DFT results

Sn₄Se₅S₃, atomically thin sheet; LDA (remark: doubtful: the cell and its end members may not have kept one structure); ΔE_mix vs. isostructural 2D SnSe₂ and 2D SnS₂: 6.453 meV atom⁻¹